Formula; Symmetry; System; Method; Remark; Result
reaction MoO2Cl2* + Si* → MoO2Cl* + SiCl* on Mo/Si-terminated tetragonal MoSi2(110); -; -; rev-vdW-DF2; this method puts whole depositions too far uphill; reaction energy (each species adsorbed separately) 0.48 eV
clean Si(001) 2×1; -; "reaction SiH2Cl2(g) → SiHCl2* + H* (dissociative adsorption; SiHCl2 goes to the Ge atom and H to the Si atom) at neighbouring atoms of two dimers in one row (bare Si and bare Ge), lateral cell area of 2.36 nm²"; HSE06-D3(BJ)//r²SCAN+rVV10; "not checked against measurements; the path was followed in a higher electronic state"; reaction energy (from the separated reactants to the product) -2.05 eV
methyl-functionalized amorphous SiO2 (model of SiOCH) with 2.8 Si-CH3/nm² and 1.4 OH/nm²; -; "(ethylcyclopentadienyl)(pyrrolyl)ruthenium adsorbed on a full inhibitor layer of (dimethylamino)trimethylsilane (bound by SiMe3(NMe2) + H* → SiC3H9* + C2H7N; 0.7 per nm²), slab cell with a surface area of 1.45 nm²"; r²SCAN+rVV10; "one patch of a glass that a learned potential made; the slab may have a lower form"; "shortest distance from the molecule's N to the surface's Si 3.08 Å; height of the precursor's Ru above the undisturbed layer's top heavy atom 0.1 Å; net Bader charge of the adsorbed molecule 0.01 e"
adsorbed Ta(CH3OH)(CH3O)2(NH) on ε-TaN(10-11) (N termination); -; -; rev-vdW-DF2; -; "net Bader charge on the adsorbate -0.20 e; work function change on adsorption (one adsorbate per 1.12 nm²) -1.08 eV; highest harmonic wavenumber of the adsorbate 3309 cm-1"
F-43m GaAs with [Mg_Ga] = 1.4×10²¹ cm⁻³ (6.25% of Ga sites); -; neutral dopants in a periodic supercell, undoped r2SCAN lattice parameters, without SOC; HSE06 on r²SCAN geometries; not checked against measurements; Fermi level below the valence band edge (undoped host with as many holes in jellium) 0.358 eV
5-layer stack of WSe2 in AbA BcB CaC AbA CaC stacking; -; site order: bottom to top, uppercase = anion; rev-vdW-DF2; not checked against measurements; "lattice constant (fixed at the lone layer's) 3.299 Å; interlayer binding energy (per interface) 22.48 meV/Å²; electrostatic potential step (vacuum above minus below) -106.8 mV; out-of-plane 2D polarization (positive upward) -0.946 pC/m"
Al; Fm-3m; I on Al's site; PBEsol + defect scattering theory; -; residual resistivity in the dilute limit 3.16 μΩ cm per at.%
H-covered Si(110) surface, apart from the reacting sites; -; reaction SiH3Cl(g) → SiH2Cl* + H* (dissociative adsorption) at two top atoms that surface each other across a trough (bare Si and bare Si), lateral cell area of 1.25 nm²; r²SCAN+rVV10; this method missed its lab check on barriers; "activation barrier (from the adsorbed state) 0.16 eV; transition-state energy (relative to the separated reactants) -0.08 eV; reverse barrier 2.34 eV; overall barrier (largest rise from any state to a later one) 0.16 eV"
amorphous In-Zn-O with In:Zn = 1:3; -; "Zn atom (neighbours O at 1.94, 1.97, 1.98 and 2.11 Å; nearest metal Zn at 2.80 Å; 2.64 Å from the defect) at an O vacancy (charge +2; the missing O was bonded to 2 In and 2 Zn; nearest metals In at 2.1 Å, Zn at 2.6 Å, Zn at 2.6 Å, In at 2.7 Å and Zn at 3.2 Å)"; HSE06 ΔSCF on r²SCAN geometries; "not checked against measurements; a learned potential made the glass; includes a lasting rearrangement of the glass; without the cell's charged background, about 0.2 eV higher per unit of positive charge"; core-level Zn 2p binding-energy shift (relative to its element's mean in the defect-free film) 0.40 eV
AlN(10-10), with one NH2 on each top Al and one H on each top N; -; "reaction N-H* + N-Hf(NH2)3* → (N)2Hf(NH2)2* + NH3 (condensation; following N-H* + HfCl4 → N-HfCl3* + HCl and then N-HfCl3* + NH3 → N-HfCl2(NH2)* + HCl and then N-HfCl2(NH2)* + NH3 → N-HfCl(NH2)2* + HCl and then N-HfCl(NH2)2* + NH3 → N-Hf(NH2)3* + HCl; the grafted Hf is bonded to one NH and one NH2 of the surface), 0.93 nm² cell"; r²SCAN+rVV10; not checked against measurements; "activation barrier 0.49 eV; reverse barrier (from the adsorbed products) 0.25 eV; overall barrier (largest rise from any state to a later one, desorption included) 1.50 eV"
CH + C⁺ + 2e⁻ channel in the electron ionization of gas-phase C2H; -; parent molecule: ethynyl radical; r²SCAN-D4//ωB97X-D3(BJ); not checked against measurements; thermochemical threshold energy at 0 K 19.45 eV
one Ar atom on free-standing graphene with a divacancy whose 4 rim atoms are replaced by N; -; -; HSE06-D3(BJ) on r²SCAN+rVV10 geometries; r2SCAN+rVV10 missed its lab check on the few such cases measured; adsorption energy (in its physisorption well, negative if bound) -0.117 eV
gaseous [LiBr]2; -; name: lithium bromide dimer; binary-encounter-Bethe (BEB) theory on Hartree-Fock orbitals with an ωB97M-V threshold; not checked against measurements; "peak total electron-impact ionization cross section 11.9 Å²; electron energy at the peak of the ionization cross section 55 eV"
Mo self-diffusion along the coincidence interface of Mo(110) with TiN(001); -; 12:10 lattice match, 26.2° rotation, strains of -1.9% and -4.1% in TiN; r²SCAN; "this method missed its lab check; an idealized interface"; "migration barrier of the Mo vacancy (along [-111]) 1.27 eV; migration barrier of the Mo vacancy (along [1-12]) 1.68 eV; migration barrier of the Mo self-interstitial (along [-111]) 1.10 eV; migration barrier of the Mo self-interstitial (along [1-12]) 1.10 eV"
tetragonal (P42/nmc) Hf0.5Zr0.5O2 with Be on 3.12% of the cation sites and compensating vacancies on 1.56% of the O sites; -; clamped to the polar phase's (001) plane at 0% biaxial strain, in its own lowest orientation, one quasi-random Zr16Hf15BeO63 cell; r²SCAN+rVV10; the tetragonal cell is distorted, and is tetragonal only on average; "mean Born effective charge of Be 2.02 e; mean Born effective charge of Hf 5.22 e; mean Born effective charge of Zr 5.32 e; mean Born effective charge of O -2.63 e"
cleavage of the Si–O bond by aqueous F⁻ in the Si(OSiH3)2(OH)-OSiH3 cluster model of SiO2; -; 3 additional explicit water molecules, 1 M etchant, associative mechanism; ωB97M-V/C-PCM//B3LYP-D4; this method missed its lab check; "Gibbs energy of the reactant complex relative to the separated reactants (25 °C) 19.9 kJ/mol; Gibbs energy of the first transition state relative to the separated reactants (Si-F forms, 25 °C) 34.2 kJ/mol; Gibbs energy of the intermediate relative to the separated reactants (adduct, 25 °C) 19.7 kJ/mol; Gibbs energy of the second transition state relative to the separated reactants (Si-O breaks, 25 °C) 66.9 kJ/mol; Gibbs energy of the product complex relative to the separated reactants (25 °C) 30.3 kJ/mol"
CH3CH(CH3)CH3* dissociation to CH3CH(CH2)CH3* + H* on the CoAl(110) surface exposing both Al and Co; -; -; harmonic transition-state theory on RPBE//rev-vdW-DF2; -; "log10 of the backward rate constant in s⁻¹ (300 °C, per site at unit coverages) 6.4; log10 of the reaction probability per collision from the gas (300 °C) -12.1"
polar orthorhombic (Pca21) HfO2 with Si on 3.12% of the cation sites and Ti on 3.12% of the cation sites; -; stress-free, one quasi-random Hf30SiTiO64 cell; HSE; not checked against measurements; "Hill bulk modulus 178 GPa; Hill shear modulus 97 GPa"
iridium; Fm-3m, no. 225; free-standing (110) nanofilm (thickness 0.68 nm), slab of 5 atomic layers, ordered O adlayer (9.5 atoms/nm²) on the top surface; PBEsol on rescaled r²SCAN geometries; -; density of states at the Fermi level (per atom of the conductor) 1.05 states/(eV atom)
oxidative attack by H2O2 on the Si–H bond of SiH2F-H in water; -; 3 extra explicit H2O, [etchant] = 1 M, multistep oxidation pathway; ωB97M-V/C-PCM//B3LYP-D4; this method missed its lab check; "Gibbs energy barrier at 25 °C (largest rise from the reactants or any minimum reached first) 101.4 kJ/mol; log10 of the Eyring rate per bond in s⁻¹ (25 °C, 1 mol/L of etchant) -5.0"
the gas-phase dissociation Pt(CO)2(PH3) → Pt(CO)(PH3) + CO; -; -; r²SCAN-D4//ωB97X-D3(BJ); not checked against measurements; bond dissociation energy at 0 K 1.31 eV
amorphous In-Ga-O with In:Ga = 3:1; -; "Ga atom (bonded to 5 O; 3.42 Å from the defect) at interstitial H (charge -1; as H on metal; nearest metals Ga at 1.5 Å, In at 2.3 Å, In at 2.5 Å, In at 3.3 Å and Ga at 3.4 Å)"; r²SCAN; "such values missed their lab check; a learned potential made the glass; usually not the lowest form at this charge; includes a lasting rearrangement of the glass"; "quadrupole coupling C_Q of ⁷¹Ga 15.1 MHz; field-gradient asymmetry η 0.53"
an isolated pair of neutral Y and Re atoms; -; lowest electronic state found, spin-unrestricted; scalar-relativistic MP2; "less sure, as one determinant describes the pair poorly; unlike r2SCAN's"; net number of unpaired spins (2 Å apart) 0.00
monoclinic (P21/c) HfO2 with Si on 9.38% of the cation sites; -; stress-free, one quasi-random Hf29Si3O64 cell; HSE; the monoclinic phase is strongly distorted; "mean static permittivity (at fixed strain) 18.0; lowest principal static permittivity (at fixed strain) 14.8; middle principal static permittivity (at fixed strain) 17.8; highest principal static permittivity (at fixed strain) 21.3"
gaseous bis(1-dimethylamino-2-methyl-2-propoxo)tin (Sn(dmamp)2); -; "C atom (bonded to 3 H and C; one of 4 alike), free gas-phase molecule"; PBEsol ΔSCF on r²SCAN+rVV10 geometries; -; "core-level C 1s binding energy (from the vacuum level, calibrated to one measured line) 289.76 eV; core-level C 1s binding-energy shift (relative to C bonded to 4 H in gaseous CH4) -1.07 eV"
zincblende indium antimonide; F-43m, no. 216; tin at the indium position (Sn_{In}); DD-RSH-CAM + a hydrogenic model with r²SCAN's band mass; "an unsure finite-size correction; spin-orbit coupling matters here, and is left out; this method missed its lab check"; "transition level above valence band (+1/0) 0.44 eV; transition level below conduction band (+1/0) 0.00 eV"
amorphous In-Ga-Zn oxide (In:Ga:Zn = 1:2:1); -; O atom (bonded to 3 Ga and 1 Zn at 1.92 to 2.21 Å), defect-free, quenched sample 1; LAK on r²SCAN geometries; "such values missed their lab check; a learned potential made the glass"; quadrupole coupling C_Q of ¹⁷O 3.61 MHz
gas-phase dissociation WO2Me → W(O)Me + O; -; -; r²SCAN-D4//ωB97X-D3(BJ); not checked against measurements; bond dissociation energy at 0 K 7.67 eV
cluster of 4 W atoms on a MoS2 monolayer; -; no chemical reaction with the support; GGA-PBEsol; "the same calculation in r2SCAN+rVV10 missed its lab check; rests on an intact structure that is metastable against reacting with the surface; the flat form isn't level"; energy of the heaped or upright form less the flat-lying form -1.23 eV
molybdenum; Im-3m, no. 229; -; PBEsol on rescaled r²SCAN geometries; -; bulk density of states at the Fermi level 0.584 states/(eV atom)
an extra Ru atom in amorphous LaAlO3; -; charge 0, mean over cells; PBEsol on r²SCAN geometries; "not checked against measurements; a learned potential made the glass"; barrier to migrate 10 Å from its lowest site 2.26 eV
Σ3 (112)[1-10] symmetric tilt grain boundary of CsCl-structured RuAl with substitutional Ag on Al sites; -; boundary loaded with 2.29 solute atoms per nm²; PBEsol + Landauer transport; "the same calculation in r2SCAN missed its lab check on pure metals' clean boundaries; a lower, rearranged form isn't counted; may not be converged"; "specific resistance added to the clean boundary's 0.195 fΩ m²; specific resistance 0.817 fΩ m²; mean electron reflection probability 52.8 %; Landauer conductance per area 0.6459 ×10¹⁵ S/m²"